reaction Co(EtCp)2(g) + 5 CH3OH(g) → Co(s) + 7 C2H4(g) + 5 HCHO(g)
functional: rev-vdW-DF2
remark: this method missed its lab check, putting depositions too far uphill
electronic reaction energy: 7.76 eV
reaction free energy with each gas at 1 bar (200 °C): 2.32 eV
reaction free energy with each gas at 1 bar (300 °C): 1.37 eV
reaction free energy with each gas at 1 bar (400 °C): 0.42 eV